First-principles data

At the LDA on r²SCAN+rVV10 geometries level, an antipolar Pbca HfO2 (100) slab in vacuum (3 cation layers) (indexed with a = 10.0 Å, b = 5.2 Å, c = 5.0 Å, no adsorbates) (remark: not checked against measurements) shows an energy of the parent bulk crystal relative to the bulk monoclinic (P21/c) phase of 28.9 meV per cation. At the r²SCAN+rVV10 level, a free-standing (101) film of 8 cation layers cut from polar orthorhombic (Pca21) Hf0.5Zr0.5O2 (polar axis c, Hf and Zr in alternate planes, with 2 × (F⁻ added on the positive face and O replaced by F on the negative face) per 37 Å² cell) (remark: not checked against measurements) shows an energy of the parent bulk crystal relative to the bulk monoclinic (P21/c) phase of 38.7 meV per cation. According to r²SCAN+rVV10, a free-standing (111) film of 5 cation layers cut from polar orthorhombic (Pca21) ZrO2 (polar axis c, with 1 HF taken up on each face per 46 Å² cell) (remark: not checked against measurements) has an energy of the parent bulk crystal relative to the bulk monoclinic (P21/c) phase of 34.8 meV per cation.